First-principles data

We ran r2SCAN on a vacancy of O next to a vacancy of Sc in cubic Sc2O3 in Ia-3 (charge -3, on the Sc site with 6 O at 2.12 Å) (remark: the vacancy's electrons may be shared out unevenly) and found that its Bader charge of Sc (one atom 3.2 Å from the defect's centre) is 2.05 e, its Bader charge of O (one atom 3.3 Å from the defect's centre) is -1.40 e, its Bader charge of O (one atom 3.4 Å from the defect's centre, the lower in value of 2 sorts there) is -1.39 e, its Bader charge of O (one atom 3.4 Å from the defect's centre, the higher in value of 2 sorts there) is -1.31 e, its Bader charge of Sc (one atom 3.4 Å from the defect's centre) is 2.06 e and its Bader charge of O (one atom 3.5 Å from the defect's centre) is -1.41 e.
When Hg-substituted GaAs (F-43m, 1.56% Hg occupancy on the Ga site, 3.4×10²⁰ cm⁻³) (without spin-orbit coupling, periodic arrangement of neutral dopant atoms, undoped bulk r2SCAN cell dimensions) is calculated with r2SCAN (remark: not checked against measurements), the Fermi level below the valence band edge (undoped host with as many holes in jellium) is 0.143 eV.
When a Hf dopant on an Al site neighboring a C dopant on a N site in w-aluminium nitride (charge -1, spin 1/2, about Cs symmetry, nucleus: Hf with 1 C at 2.05 Å and 3 N at 2.06 to 2.14 Å, part of the defect and with the most spin) is calculated with PBEsol on HSE06 geometries (remark: hardly checked against measurements for such a metal; the orbital term is left out, and may be large; the isotropic part lacks core polarization), the isotropic ¹⁷⁷Hf hyperfine coupling a is 82.7 MHz and the axial ¹⁷⁷Hf hyperfine coupling b (A∥ = a + 2b) is 19.0 MHz.
When Be-substituted AlP (F-43m, 1.56% Be occupancy on the Al site, 3.8×10²⁰ cm⁻³) (without spin-orbit coupling, periodic arrangement of neutral dopant atoms, undoped bulk r2SCAN cell dimensions) is calculated with HSE06 on r2SCAN geometries (remark: this method missed its lab check), the optical effective mass (undoped host with as many holes in rigid bands) is 0.603 m_e and the unscreened plasma energy (undoped host with as many holes in rigid bands) is 0.932 eV.
We ran r2SCAN on HSE06 geometries on a Zr dopant on a Hf site neighboring a Ta dopant on a Hf site in ferroelectric orthorhombic hafnium(IV) oxide (charge -1, spin 1, about C1 symmetry, nucleus: O with 2 Hf at 2.08 to 2.09 Å and 1 Ta at 2.12 Å, 2.12 Å from the atom with the most spin) (remark: the electron may be partly the host's own) and found that its quadrupole coupling eQVzz/h of ¹⁷O is 1.97 MHz and its net spin on the atom (in its Voronoi cell) is 0.064 electrons.
We ran harmonic transition-state theory on RPBE//rev-vdW-DF2 on the reaction Ru(CH3)Cp(CO)* → Ru(CH3)(Cp)* + CO* on Ru(0001) (remark: an adsorbate's ring lies on the surface, and has nearly left its metal) and found that its log10 of the backward rate constant in s⁻¹ (300 °C, per site at unit coverages) is 9.1.
We ran PBEsol on HSE06 geometries on an N dangling bond (backed by two Ga and one Al) (charge +1; 0.6 Å into the Al0.25Ga0.75N from the interface at the N face (000-1) of Al0.25Ga0.75N; nearest its centre are N at 0.0 Å, Si at 1.8 Å and Al at 1.9 Å) in a stack of Si3N4 on the polar planes of Al0.25Ga0.75N (remark: atoms' shifts narrowly missed their lab check; one small model of the interface; the defect has rebonded away from its first site) and found that its initial-state N 1s binding-energy shift caused by the defect (one atom 0.0 Å from the defect's centre) is 0.56 eV, its initial-state Si 2p binding-energy shift caused by the defect (one atom 1.8 Å from the defect's centre) is 0.71 eV, its initial-state Al 2p binding-energy shift caused by the defect (one atom 1.9 Å from the defect's centre) is 0.32 eV, its initial-state Ga 2p binding-energy shift caused by the defect (one atom 2.0 Å from the defect's centre) is 0.44 eV, its initial-state Ga 2p binding-energy shift caused by the defect (one atom 2.1 Å from the defect's centre) is 0.44 eV and its initial-state N 1s binding-energy shift caused by the defect (one atom 2.8 Å from the defect's centre) is 0.32 eV.
We ran LAK on r2SCAN geometries on an O atom (bonded to 2 In and 2 Zn; 3.12 Å from the defect) at an O vacancy holding one H (charge -1; as H on metal; the missing O was bonded to 3 In; nearest metals In at 1.8 Å, In at 2.0 Å, In at 3.0 Å, In at 3.5 Å and Zn at 3.5 Å) in amorphous In-Zn oxide (In:Zn = 2:1) (remark: such values missed their lab check; a learned potential made the glass; it may ionize in a larger cell; metals trap two of the electrons, and in HSE06 such forms are almost never as stable as charge +1; includes a lasting rearrangement of the glass) and found that its quadrupole coupling C_Q of ¹⁷O is 1.98 MHz.
We ran r2SCAN+rVV10 on a shorted capacitor with a tetragonal PbTiO3 (001) ferroelectric layer (P4mm) on SrRuO3(001) with SrO termination and under Al(001) (17-cation-plane film with TiO2 terminations, cubic-perovskite SrRuO3 and fcc Al matched to the film in-plane lattice, sharp interfaces, single domain, P pointing toward the bottom interface, planes counted from the top) (remark: not checked against measurements; an electrode reconstructed) and found that its out-of-plane polar cation-anion offset in cation plane 1 is 0.45 Å, its out-of-plane polar cation-anion offset in cation plane 2 is 0.53 Å, its out-of-plane polar cation-anion offset in cation plane 3 is 0.37 Å, its out-of-plane polar cation-anion offset in cation plane 4 is 0.50 Å, its out-of-plane polar cation-anion offset in cation plane 5 is 0.35 Å and its out-of-plane polar cation-anion offset in cation plane 6 is 0.48 Å.
When CH4 on clean TiC(100) (undissociated, 0.82 molecules/nm²) is calculated with r2SCAN+rVV10, the deformation energy of the surface is 0.00 eV, the deformation energy of the adsorbate is 0.00 eV, the interaction energy of the deformed adsorbate and surface is -0.19 eV, the nonlocal dispersion term of the adsorption energy is -0.12 eV, the zero-point energy change on adsorption is 0.03 eV and the highest harmonic wavenumber of the adsorbate is 3147 cm-1.
When the band of the bend of OH bonded to Ga (one mode per cell) at the reacting site after the step O-SiH2(NHtBu)* + H2O → O-SiH2(OH)* + tBuNH2 (earlier: SiH2(NHtBu)2 binds at O-H and loses NHtBu as tBuNH2) on amorphous InGaZnO4 with 6.9 OH/nm² (in-plane cell area of 1.2 nm²) is calculated with PBEsol (remark: not checked against measurements; one small patch, and a learned potential made the glass; the product may have lower forms; rough, from few k-points), the infrared intensity (per cell, summed over both in-plane directions) is 130 km/mol.
We ran r2SCAN on an In atom (bonded to 7 O; 3.30 Å from the defect) at interstitial H (charge -1; as H on metal; nearest metals In at 1.7 Å, In at 2.0 Å, In at 3.0 Å, In at 3.3 Å and In at 3.4 Å) in amorphous In-Ga-O with In:Ga = 3:1 (remark: such values missed their lab check, which had only other elements; a learned potential made the glass; usually not the lowest form at this charge) and found that its quadrupole coupling C_Q of ¹¹⁵In is -174 MHz and its field-gradient asymmetry η is 0.58.
We ran RPBE//rev-vdW-DF2 on the decomposition of chemisorbed or physisorbed Hf(NH3)Cl4 to surface-bound Hf(NH3)Cl3 and Cl on Hf/N-terminated HfN(100) and found that its activation barrier from the adsorbed reactant is 0.92 eV.
When an O atom (bonded to 2 In, 1 Ga and 1 Zn; 3.94 Å from the defect) at an O vacancy holding one H (charge -1; as H on metal; the missing O was bonded to 2 In, 1 Ga and 1 Zn; nearest metals Ga at 1.9 Å, Zn at 2.1 Å, In at 2.2 Å, In at 2.4 Å and In at 3.6 Å) in amorphous InGaZnO_x (In/Ga/Zn molar ratio 3/2/1) is calculated with r2SCAN (remark: not checked against measurements; a learned potential made the glass; it may ionize in a larger cell; metals trap two of the electrons, and in HSE06 such forms are almost never as stable as charge +1; without the cell's charged background, about 0.2 eV higher per unit of positive charge; with the core hole its sign may differ), the initial-state O 1s binding-energy shift (relative to its element's mean in the defect-free film) is 0.21 eV and the initial-state O 1s binding-energy shift (relative to the same atom without the defect) is -0.01 eV.
When γ-InSe (R3m) doped with Cd on 3.12% of the In sites (5.3×10²⁰ cm⁻³) (no SOC, bulk layered, periodic neutral dopants at the undoped r2SCAN+rVV10 lattice constants, 3m site beside 3 Se and 1 In, lower half of the layer in z) is calculated with TASK on r2SCAN+rVV10 geometries (remark: not checked against measurements; another form is close in energy, and other methods may prefer it), the Fermi level below the valence band edge (undoped host with as many holes in jellium) is 0.324 eV.
When the reaction Sc* + NH3(g) → Sc(NH3)* at a top Sc atom (originally bonded to 6 F) on six-coordinated surface site of ScF3(100) (surface area of 1.62 nm² per cell) is calculated with r2SCAN+rVV10 (remark: not checked against measurements; a state may be metastable), the reaction energy of the ligand's uptake is -1.33 eV.
We ran LAK on r2SCAN geometries on an O atom (bonded to 3 In; 3.64 Å from the defect) at an O vacancy holding one H (charge -1; as H on metal; the missing O was bonded to 4 In; nearest metals In at 1.8 Å, In at 2.1 Å, In at 2.5 Å, In at 2.5 Å and Ga at 3.4 Å) in amorphous InGaZnO_x (In/Ga/Zn molar ratio 4/1/1) (remark: such values missed their lab check; a learned potential made the glass; it may ionize in a larger cell; metals trap two of the electrons, and in HSE06 such forms are almost never as stable as charge +1; the sign means little, as η is near 1) and found that its quadrupole coupling C_Q of ¹⁷O is 2.56 MHz.
When O in an interstitial position neighboring a substitutional N impurity in elemental silicon-I (total spin moment of 1 μB in the 0 charge state and 0 μB in the -1 charge state) is calculated with HSE06, the transition level above valence band (0/-1) is 0.97 eV and the transition level below conduction band (0/-1) is 0.17 eV.
We ran r2SCAN on r2SCAN+rVV10 geometries on adsorbed atomic N on amorphous SiO2 with 4.1 Si-CH3 per nm² (coverage 0.69 per nm²) (remark: one small patch, and a learned potential made the glass; at best metastable, as a reacted form is lower; a bond of the surface opens) and found that its shift of the vacuum level by the adsorbate (relative to the adsorbate-free surface) is 0.07 eV.
We ran rev-vdW-DF2 on outward diffusion of O at the Co/Si-terminated CoSi2(110) surface (the most weakly bound atom of an adsorbed layer of 4.9 O atoms/nm² (4 per cell), with the others left on the surface, from its most stable site up to 2.15 Å deep to that on the surface) (remark: not checked against measurements; a whole plane shifted sideways, so it may depend on the slab's size) and found that its overall barrier (without zero-point energy) is 0.57 eV, its zero-point correction to the barrier is -0.03 eV and its rate prefactor (300 °C) is 7.3e+12 s⁻¹.
We ran r2SCAN on a Zn atom (bonded to 4 O at 1.92 to 2.10 Å) in amorphous InGaZnO_x (In/Ga/Zn molar ratio 1/1/4) (undefected host, quenched structure no. 5) (remark: such values missed their lab check; a learned potential made the glass) and found that its quadrupole coupling C_Q of ⁶⁷Zn is 23.0 MHz and its field-gradient asymmetry η is 0.23.
When zb-GaN:Be,Zr with Be on 16.7% and Zr on 16.7% of cation sites (fully relaxed, single Ga32Be8Zr8N48 SQS) is calculated with r2SCAN (remark: not checked against measurements; sensitive to the k-mesh or electronic state), the energy relative to the wurtzite phase is 25.9 meV per formula unit.
We ran HSE06 on As_Al near the Al2O3/cation-terminated In0.5Ga0.5As(001) interface (1.5 Å into the amorphous Al2O3 from interface 1, the upper cation-terminated (001) face of In0.5Ga0.5As against Al2O3, at a site bonded to 4 O) (remark: one site in one model; this method missed its lab check) and found that its isotropic In-115 hyperfine coupling of the atom with the most spin (charge state -1) is 6894.2 MHz.
We ran PBEsol on HSE06 geometries on a Si dangling bond (backed by three Si) with added Cl (charge 0; at the interface; nearest its centre are Cl at 1.1 Å, Si at 1.1 Å and Si at 2.8 Å) in a stack of HfO2/Si(001) interface (remark: atoms' shifts narrowly missed their lab check; one small model of the interface) and found that its initial-state O 1s binding-energy shift caused by the defect (one atom 3.6 Å from the defect's centre, the higher in value of 2 sorts there) is 0.00 eV, its initial-state O 1s binding-energy shift caused by the defect (one atom 3.7 Å from the defect's centre) is -0.02 eV, its initial-state O 1s binding-energy shift caused by the defect (mean over 2 atoms 3.9 Å from the defect's centre) is -0.10 eV, its initial-state O 1s binding-energy shift caused by the defect (one atom 4.1 Å from the defect's centre) is -0.02 eV, its initial-state Si 2p binding-energy shift caused by the defect (mean over 2 atoms 4.2 Å from the defect's centre) is -0.03 eV and its initial-state O 1s binding-energy shift caused by the defect (one atom 4.3 Å from the defect's centre) is 0.05 eV.
When Si–O bond cleavage in Si(OSiH3)(OH)2-OSiH3 (a cluster model of SiO2) by F⁻ in aqueous solution (no added explicit water, 1 mol L⁻¹ etchant, associative reaction path) is calculated with r2SCAN-D4/SMD//B3LYP-D4 (remark: this method missed its lab check; the change with temperature is unreliable; with so few waters the barrier may be far off), the log10 of the Eyring rate per bond in s⁻¹ (80 °C, 1 mol/L of etchant) is 6.8.
When dissociation of adsorbed Si3H8 into adsorbed SiH3SiH2 and SiH3 on the Si-terminated (112) surface of tetragonal WSi2 carrying 14.5 F atoms per nm² (in-plane cell area 1.24 nm²) is calculated with harmonic transition-state theory on rev-vdW-DF2 (remark: this method missed its lab check on clean surfaces' barriers; the surface itself rearranges; the layer rearranges into a lower form than its reference; the layer has a lower arrangement that the search missed; counts from the reactant's rearranged layer; may include a further rebuilding of the surface; a lower path may have been missed; only an estimate, as no saddle converged), the log10 of the forward rate constant in s⁻¹ (200 °C) is -16.2, the log10 of the forward rate constant in s⁻¹ (300 °C) is -11.6 and the log10 of the forward rate constant in s⁻¹ (400 °C) is -8.3.
We ran r2SCAN on an O atom (bonded to 3 In; to 4 In without the defect; 2.53 Å from the defect) at an O vacancy with one H 2.6 Å away (charge -1; as H on metal; the missing O was bonded to 4 In; the metals nearest to the vacant site are In at 1.8 Å, In at 2.1 Å, In at 2.3 Å, In at 3.0 Å and In at 3.9 Å) in amorphous In2O3 (remark: not checked against measurements; a learned potential made the glass; it may ionize in a larger cell; metals trap two of the electrons, and in HSE06 such forms are almost never as stable as charge +1; without the cell's charged background, about 0.2 eV higher per unit of positive charge; with the core hole its sign may differ) and found that its initial-state O 1s binding-energy shift (relative to its element's mean in the defect-free film) is -0.03 eV and its initial-state O 1s binding-energy shift (relative to the same atom without the defect) is -0.40 eV.
When the gas-phase reaction GaF2I + HI → GaFI2 + HF is calculated with transition-state theory with Eckart tunneling on ωB97M-V//ωB97X-D3(BJ) (remark: this method missed its lab check on rates; overstated, as the saddle lies below the reactants), the log10 of the reaction probability per collision (100 °C, high-pressure limit) is -2.1, the log10 of the reaction probability per collision (200 °C, high-pressure limit) is -2.4, the log10 of the reaction probability per collision (300 °C, high-pressure limit) is -2.6 and the log10 of the reaction probability per collision (400 °C, high-pressure limit) is -2.8.
When an In atom (bonded to 6 O; to 7 O without the defect; 3.52 Å from the defect) at interstitial H (charge -1; as H on metal; nearest metals Zn at 1.7 Å, Zn at 1.7 Å, In at 3.2 Å, In at 3.2 Å and Zn at 3.5 Å) in amorphous InGaZnO_x (In/Ga/Zn molar ratio 2/1/2) is calculated with r2SCAN (remark: such values missed their lab check, which had only other elements; a learned potential made the glass; usually not the lowest form at this charge), the quadrupole coupling C_Q of ¹¹⁵In is -194 MHz and the field-gradient asymmetry η is 0.48.
We ran B3LYP-D4/C-PCM on the first transition state of aqueous hydrolytic scission of the Si-Si bond in Si(SiH3)(OH)2-SiH3, a silicon cluster model (1 further explicit water, in pure water, associative path; at this point: Si-O forms and 2 H transfers) and found that its Si-Si distance (bond to the leaving group) is 2.358 Å, its magnitude of the imaginary frequency is 640 cm-1, its Si-O distance (forming bond) is 1.871 Å and its angle between the forming bond and the bond to the leaving group is 89 degrees.
We ran r2SCAN-D4//ωB97X-D3(BJ) on the gas-phase dissociative electron attachment e⁻ + Ge(hmds)(OH) → Ge(hmds) + OH⁻ (hmds: bis(trimethylsilyl)amido) (remark: not checked against measurements) and found that its thermochemical threshold energy at 0 K is 2.67 eV.
When the band of the umbrella of CH3 bonded to N (2 modes per cell) at the reacting site after the step SiMe3* → SiMe2* + Me* (earlier: SiMe3(NMe2) dissociates at its bond to NMe2) on bare Al(111) (1.1 nm² cell) is calculated with r2SCAN+rVV10 (remark: such values missed their lab check in r2SCAN+rVV10; the product may have lower forms), the harmonic wavenumber (intensity-weighted mean) is 1428 cm-1 and the harmonic wavenumber with D in place of H is 1072 cm-1.